Simulation summary

The reaction Ru(EtCp)2 → C14H17Ru* + H* (by C-H scission; Ru(EtCp)2 = bis(ethylcyclopentadienyl)ruthenium) at a full inhibitor layer of ethanol (bound by EtOH → C2H5O* + ½ H2; 5.7 per nm²) on bare Ru(0001) slab (1.57 nm² periodic slab, gas held at 10 Pa) was studied in transition-state theory on rev-vdW-DF2//r²SCAN+rVV10 (remark: not checked against measurements; the inhibitors move aside, over an unknown barrier; with estimated vibrations), where its Arrhenius activation energy of the reaction from the adsorbed state (250 °C) equals 1.27 eV, its log10 of the rate constant of the reaction from the adsorbed state in s⁻¹ (250 °C) equals 0.6, its log10 of the reverse rate constant in s⁻¹ (250 °C) equals 5.5 and its log10 of the reaction probability per collision (250 °C) equals -13.4.

A Cl atom (bonded to Hf, and to Hf of the surface; one of 2 alike) of intact adsorbed HfCl4 on bare monoclinic HfO2(-111) (coverage 0.76 per nm²) was studied in r²SCAN ΔSCF on r²SCAN+rVV10 geometries (remark: its lab check passed, but had no case like this; partly dissociated, with a bond stretched by over 18%), where its core-level Cl 2p3/2 binding energy (from the vacuum level of the adsorbate-free surface, calibrated to one measured line) equals 203.78 eV.

Within ωB97X-D3(BJ), gaseous IrO2H2⁻ (triplet, anion of: dihydridodioxoiridium) (remark: a ground state's spin is unsure) is found to have a zero-point energy of 0.535 eV, a lowest harmonic wavenumber of 185 cm-1 and a highest harmonic wavenumber of 2262 cm-1.

the gas-phase reaction SiMe3(vinyl) → SiHMe3 + C2H2 was studied in r²SCAN-D4//PBE0-D3(BJ) (remark: not checked against measurements), where its reaction enthalpy at 298 K equals 191.9 kJ/mol.